Cd2Mg2STe3 in Pmm2; PBEsol; direction-averaged hole mass mh (harmonic mean) 0.302 m_e; arithmetic mean of the Voigt and Reuss shear moduli 13.37 GPa; Hill-averaged Young's modulus 36.29 GPa; Poisson's ratio (Voigt–Reuss–Hill average) 0.357; polycrystalline longitudinal sound velocity 3.606 km s⁻¹
In3GaSe2S2 in R3m, +2% biaxial strain in the (0001) plane; r²SCAN+D3(BJ); strain energy Es 6.404 meV atom⁻¹; average in-plane normal stress (+ tensile, − compressive) 1.870 GPa
Mg3BN3 in P63/mmc, -0.75% biaxial strain in the (0001) plane; PET-MAD-S 1.6 (machine-learned potential); lowest q = 0 optical phonon frequency ν_opt (minus sign if imaginary) 56.42 cm-1
ZnPt2In in Pmm2; SevenNet-0 (machine-learned potential); average volume per atom 16.6 Å³/atom
WRuAl2 in Ama2; r2SCAN; electron-phonon coupling constant λ 0.703; average distance an electron travels between collisions at room temperature 1.932 nm
Y2AgGe in Amm2, on the lattice of Y2AgSi; PBEsol; electron-phonon coupling constant λ 0.239; average distance an electron travels between collisions at room temperature 5.364 nm
MgTe in Fm-3m; PBEsol; Poisson's ratio (Voigt–Reuss–Hill average) 0.230; polycrystalline longitudinal sound velocity 4.394 km s⁻¹; polycrystalline shear wave velocity 2.602 km s⁻¹; Debye temperature derived from elastic moduli 290.6 K
Sr2BiTaO6 in R-3; r²SCAN+D3(BJ)-ATM; E_form -2.79 eV atom⁻¹
BaZnMgTe3 in Cmcm; r²SCAN+D3(BJ)-ATM; effective mass of electrons 0.22 m_e
Rb2TaSBr5 in I4mm, lattice parameters set to Cs2TaSBr5 values; DD-r²SCANH; calculated band-gap energy 4.25 eV
B4N3P in Cm, -1.5% biaxial strain in the (001) plane; GLLB-SC; calculated band-gap energy 1.05 eV
V5Pd in Cmmm; PET-MAD-S 1.6 (machine-learned potential); average volume per atom 13.5 Å³/atom
Hf3RuGa2 in P4/mmm; PBEsol+DMFT; largest persistent d-electron local moment in the paramagnet 0.147 μB; largest equal-time local magnetic moment of any d shell 1.514 μB; mass enhancement m*/m 1.064
PtCu3 in Pm-3m, uniaxial strain ε = +3% along [110]; BLYP; average volume per atom 13.7 Å³/atom
Al4PAsSb2 in Pmm2; LDA; direction-averaged hole mass mh (harmonic mean) 0.231 m_e
NaLiMg2B2N4 in C222; PBEsol; direction-averaged hole mass mh (harmonic mean) 1.299 m_e; largest normal-mode wavenumber at the simulation cell's Brillouin-zone center 1706 cm-1; energy relative to the composition-weighted average of LiMgBN2 and NaMgBN2 in their I-4m2 forms -2.885 meV atom⁻¹